| Crystal | Case | Functional | Remark | Result |
|---|---|---|---|---|
| amorphous HfO2 with 6.7 OH per nm² | reaction O-[C6H11]* + MoO2Cl2 → O-MoOCl2(O[C6H11])* at a full inhibitor layer of 3-hexyne (bound by hexyne + H* → C6H11*; 2.5 per nm²), 1.19 nm² cell, gas at 10 Pa | transition-state theory on optB88-vdW//r2SCAN+rVV10 | not checked against measurements; from a constrained structure, not a true saddle; one patch of a glass that a learned potential made; with estimated vibrations | log10 of the rate constant from the adsorbed state in s⁻¹ at 400 °C 2.1 |
| α-cristobalite SiO2(101) with 4.9 single silanols per nm² | surface O atom (bonded to Si, and to Hf of the adsorbate; 0.3 Å below the adsorbate-free surface's top heavy atom) beside the adsorbed product of the step O-Hf(NEt2)3* → O-Hf(NHEt)(NEt2)2* + CH2=CH2 (earlier: Hf(NEt2)4 binds at O-H and loses NEt2 as HNEt2), coverage 0.61 per nm² | PBEsol ΔSCF on r2SCAN+rVV10 geometries | its lab check passed, but had no case like this; the product may have lower forms | O 1s BE (vs. E_vac of the adsorbate-free surface, one-point calibration to experiment) 536.36 eV; O 1s core-level shift with respect to the substrate line -1.59 eV |